Simulation summary

Crystal & Case & Theory & Remark & Result \\
\hline
otherwise H-passivated Si(110) surface & reaction F* + H* → HF(g) (recombinative desorption) at two bonded surface atoms (Si-F and Ge-H), 1.25 nm² cell & r2SCAN+rVV10 & - & zero-point correction to the activation barrier -0.08 eV; zero-point correction to the reaction energy (to the separated products) -0.04 eV \\
Si-substituted GaN(0001) (one Si at the closest equivalent top-layer position with no bond to the reaction site, surface otherwise H-covered) & reaction CH3* + H* → CH4(g) (recombinative desorption) at two neighbouring top atoms (Ga-CH3 and Ga-H), H on three top atoms in four, 1.05 nm² cell & r2SCAN+rVV10 & - & zero-point correction to the activation barrier -0.09 eV \\
Si(100)-(2×1) surface with every surface dimer terminated by one Cl per atom & etch step (*Si)SiCl3 + HCl(g) → *SiH + SiCl4(g) (HCl breaking the last Si-Si back bond; once the site has reacted with 2 Cl2; Ge in place of one of the site's Si neighbours), 1.18 nm² cell & r2SCAN+rVV10 & includes the strain of a crowded layer; other bonds change too; the saddle covers only a later part of the step & zero-point correction to the activation barrier (from the start of the path) -0.07 eV; zero-point correction to the transition-state energy (relative to the separated reactants) -0.05 eV \\
hydroxylated (0001) surface of α-Al$_2$O$_3$ with a bridging OH density of 15.3 nm⁻² & reaction O-H* + WCl5 → O-WCl4* + HCl (first ligand exchange), 1.37 nm² cell & r2SCAN+rVV10 & the saddle covers only part of the step & zero-point correction to the activation barrier (from the adsorbed state) -0.09 eV; zero-point correction to the transition-state energy (relative to the separated reactants) -0.12 eV \\
OH-terminated a-SiO$_2$, 4.1 OH/nm² & etch step (*O)3Si(OH) + HBr(g) → (*O)3SiBr + H2O(g) (HBr replacing OH), at a site where one Si atom starts bonded to O at 1.59, O at 1.61, O at 1.64, O at 1.65 Å, 1.45 nm² cell & r2SCAN+rVV10 & one patch of a glass that a learned potential made; one site of one small amorphous model; the surface is metastable, as it has a lower form & zero-point correction to the activation barrier (from the adsorbed state) 0.09 eV; zero-point correction to the transition-state energy (relative to the separated reactants) 0.13 eV; zero-point correction to the adsorption energy before reaction 0.05 eV; zero-point correction to the reaction energy (from the separated reactants to the separated products) 0.03 eV \\
LaF3(0001) & ligand transfer F* + BCl3 → Cl* + BFCl2, which hands Cl to a top La atom (originally bonded to 9 F), 1.33 nm² cell & r2SCAN+rVV10 & - & zero-point correction to the activation barrier (from the adsorbed state) -0.01 eV; zero-point correction to the transition-state energy (relative to the separated reactants) 0.03 eV; zero-point correction to the adsorption energy before reaction 0.04 eV; zero-point correction to the reaction energy (from the separated reactants to the separated products) 0.03 eV \\
β-Si3N4(0001) with 6.0 NH2 and 6.0 NH per nm² & reaction N-H* + HfCp(NMe2)3 → N-Hf(NMe2)3* + CpH (first ligand exchange), 1.50 nm² cell & r2SCAN+rVV10 & - & zero-point correction to the activation barrier (from the adsorbed state) -0.18 eV; zero-point correction to the transition-state energy (relative to the separated reactants) -0.16 eV; zero-point correction to the adsorption energy before reaction 0.02 eV; zero-point correction to the reaction energy (from the separated reactants to the separated products) -0.09 eV \\
pristine (101) facet of anatase TiO$_2$ & ligand transfer O* + SO2Cl2 → O-SO2Cl* + Cl*, which hands Cl to a top Ti atom (originally bonded to 5 O), 1.55 nm² cell & r2SCAN+rVV10 & - & zero-point correction to the activation barrier (from the adsorbed state) -0.02 eV; zero-point correction to the transition-state energy (relative to the separated reactants) 0.00 eV; zero-point correction to the adsorption energy before reaction 0.02 eV; zero-point correction to the reaction energy (from the separated reactants to the product) 0.04 eV \\
NH$_2$/H-terminated AlN(10-10), with one NH$_2$ per surface Al and one H per surface N & reaction N-AlMe(OiPr)* + NH3 + NH3 → N-Al(NH2)(OiPr)* + CH4 + NH3 (co-reactant's ligand exchange; following N-H* + AlMe2(OiPr) → N-AlMe(OiPr)* + CH4; the grafted Al is bonded to one N and one NH2 of the surface), 0.93 nm² cell & r2SCAN+rVV10 & the saddle covers only a later part of the step & zero-point correction to the activation barrier (from the adsorbed state) -0.12 eV; zero-point correction to the transition-state energy (relative to the separated reactants) 0.04 eV \\
hydroxylated monoclinic HfO$_2$(-111) surface with terminal and bridging OH densities of 2.3 and 2.3 nm⁻², respectively & reaction O-H* + Hf(NMe2)4 → O-Hf(NMe2)3* + HNMe2 (first ligand exchange), 1.31 nm² cell & r2SCAN+rVV10 & - & zero-point correction to the activation barrier (from the adsorbed state) -0.09 eV; zero-point correction to the transition-state energy (relative to the separated reactants) -0.05 eV; zero-point correction to the adsorption energy before reaction 0.04 eV; zero-point correction to the reaction energy (from the separated reactants to the separated products) 0.02 eV \\
Cl-terminated Ge(111) & reaction PH3(g) + Cl* → PH2* + HCl(g) (exchange with a surface group; the two bonds swap partners) at a surface Ge atom, 1.25 nm² cell & r2SCAN+rVV10 & the saddle covers only a later part of the step & zero-point correction to the activation barrier (from the adsorbed state) -0.02 eV; zero-point correction to the transition-state energy (relative to the separated reactants) 0.00 eV \\
otherwise H-covered diamond(001)-2×1 & reaction H(g) + CH3* → CH2* + H2(g) (abstraction by a radical) at a surface C atom, a neighbouring C bears H, 1.01 nm² cell & r2SCAN+rVV10 & - & zero-point correction to the activation barrier (from the adsorbed state) -0.08 eV; zero-point correction to the transition-state energy (relative to the separated reactants) -0.06 eV; zero-point correction to the adsorption energy before reaction 0.03 eV; zero-point correction to the reaction energy (from the separated reactants to the separated products) -0.12 eV \\
hydroxylated MgO(111), with 13.1 bridging OH per nm² & etch step *Mg + *OH + HCl(g) → *Mg-Cl + H2O(g) (HCl turning OH into H2O), 0.91 nm² cell & r2SCAN+rVV10 & the saddle covers only a later part of the step; the saddle may be that of another motion & zero-point correction to the activation barrier (from the start of the path) 0.01 eV; zero-point correction to the transition-state energy (relative to the separated reactants) 0.13 eV \\
Rh(111) + 1.0 O nm⁻² (terrace) & etch step *Rh + *O → RhO(g) (the Rh is an adatom, and takes O from the terrace), 0.99 nm² cell & r2SCAN+rVV10 & its electronic state is in doubt; r2SCAN+rVV10's magnetism here may be an artefact & zero-point correction to the activation barrier -0.02 eV \\
(111) CaF$_2$ & ligand transfer F* + AlCl(CH3)2 → Cl* + AlF(CH3)2, which hands Cl to a top Ca atom (originally bonded to 7 F), 1.52 nm² cell & r2SCAN+rVV10 & - & zero-point correction to the activation barrier (from the adsorbed state) 0.00 eV; zero-point correction to the transition-state energy (relative to the separated reactants) 0.06 eV; zero-point correction to the adsorption energy before reaction 0.05 eV; zero-point correction to the reaction energy (from the separated reactants to the separated products) 0.00 eV \\
otherwise clean Si0.75Ge0.25(001)-2×1, strained to the lattice of Si (−1.0%) & reaction H* + H* → H2(g) (recombinative desorption) at the two atoms of one dimer (Si-H and Si-H), 2.36 nm² cell & r2SCAN+rVV10 & one random arrangement of the alloy & zero-point correction to the activation barrier -0.10 eV; zero-point correction to the reaction energy (to the separated products) -0.16 eV \\